compound	case	functional	remark	s-projected atomic spin population (PAW sphere) [electrons]
amorphous InGaZnO₄ with a low mass density of 4.75 g cm⁻³	H atom (neighbours Ga at 1.59 Å (which has 3 O), Zn at 2.02 Å (4 O); nearest O at 2.46 and 2.69 Å) at an O vacancy holding one H (charge 0; as H on metal; the missing O was bonded to 2 In, 1 Ga and 1 Zn; nearest metals Zn at 2.0 Å, Ga at 2.2 Å, In at 2.6 Å, In at 2.9 Å and Ga at 3.2 Å)	HSE06 on r2SCAN geometries	a learned potential made the glass; this form is never the stable one in HSE06	0.002